Task: estimate the DFT-PBEsol result for Li2ClBr (No. 166).
Answer: cell volume per atom 18.0 Å³/atom

Task: estimate the r2SCAN+D3(BJ) result for CdZnN4F4 (No. 12) (remark: doubtful: the result may have an error that comes from the set-up or the analysis).
Answer: highest zone-center phonon frequency of the computed cell 2417 cm^-1

Q: What does DFT (LDA) give for AlPd2Fe2 (No. 166)?
A: The density of states within about 0.2 eV of the Fermi energy is 0.933 states/eV per atom, the spin polarization P close to the Fermi level is -57.63 % and the max. atomic spin moment ms is 2.593 Bohr magnetons.

Task: estimate the hybrid DFT (HSE06) result for Cu2NiSc3 (No. 65).
Answer: density of states within about 0.2 eV of the Fermi energy 0.497 states/eV per atom, G_VRH 45.15 GPa, Hill-averaged Young's modulus 117.2 GPa, Poisson's ratio (Voigt–Reuss–Hill average) 0.297, speed of sound (longitudinal, polycrystalline) 5.444 km/s and aggregate shear-wave velocity VS 2.924 km/s

Q: What does PET-OMat-S (machine-learned potential) give for TiRhAg2 (I4/mmm) (remark: without LO-TO splitting)?
A: The maximum zone-center phonon frequency (no LO-TO splitting) is 220 cm^-1.

Q: What does DFT-PBEsol give for Sn3As2SeS5 (No. 1) (biaxially strained by -0.5% in the (010) plane)?
A: The maximum distance from As to its first-shell neighbors is 2.453 Å and the lattice strain Δd/d0 of the (010) planes is 0.668 %.

Q: What does DFT (r2SCAN) give for Sc4PAsBi2 (P2/m) (at 1.5 GPa)?
A: The lowest optical phonon frequency at Γ (imaginary shown as negative) is 72.59 cm^-1.

Q: What does DFT (r2SCAN) give for Ag5Pt3 (No. 166)?
A: The lattice constant a is 5.644 Å, the unit-cell parameter c is 14.17 Å, the density is 14.33 g/cm3 and the average nearest-neighbor distance is 2.822 Å.

Q: What does DFT-PBEsol give for VNb2Pt (P42/mmc)?
A: The density of states within about 0.2 eV of the Fermi energy is 1.372 states/eV per atom, the spin polarization P close to the Fermi level is 8.35 % and the max. atomic spin moment ms is 0.204 Bohr magnetons.

Task: estimate the hybrid DFT (HSE06) result for GeS2 (germanium disulphide) (No. 152) ((0001) plane strained biaxially by +1.5%, remaining dimensions unchanged).
Answer: lowest optical phonon frequency at Γ (imaginary shown as negative) 45.30 cm^-1

Task: estimate the rVV10 result for PtS2Cl6 (No. 2).
Answer: cell volume per atom 25.2 Å³/atom

Task: estimate the r2SCAN+D3(BJ) result for YPd4Ag (F-43m).
Answer: cell volume per atom 17.2 Å³/atom